Computed values

Calculations on a Ga atom (bonded to 4 O; 3.33 Å from the defect) at an O vacancy holding two H (charge +2; as one H on metal and a hydroxyl; the missing O was bonded to 2 In and 1 Ga; nearest metals Ga at 1.9 Å, In at 2.3 Å, In at 2.4 Å, In at 3.4 Å and Ga at 3.5 Å) in a-InGaO (In:Ga = 1:2) with r2SCAN meta-GGA (remark: not checked against measurements; a learned potential made the glass; includes a lasting rearrangement of the glass; without the cell's charged background, about 0.2 eV higher per unit of positive charge; with the core hole its sign may differ) yield a Ga 1s BE shift (initial state only) vs. mean Ga BE of the defect-free film of 0.06 eV and a change in the atom's initial-state Ga 1s binding energy on introducing the defect of 0.07 eV.
With r2SCAN meta-GGA, we obtain for a Ga atom (bonded to 4 O; to 5 O without the defect; 2.31 Å from the defect) at an O vacancy (charge 0; the missing O was bonded to 3 Ga; nearest metals Ga at 1.4 Å, Ga at 1.7 Å, Ga at 2.3 Å, Ga at 3.3 Å and Ga at 3.4 Å) in amorphous Ga2O3 (remark: not checked against measurements; a learned potential made the glass; includes a lasting rearrangement of the glass; with the core hole its sign may differ) a Ga 1s BE shift (initial state only) vs. mean Ga BE of the defect-free film of 0.13 eV and a change in the atom's initial-state Ga 1s binding energy on introducing the defect of 0.10 eV.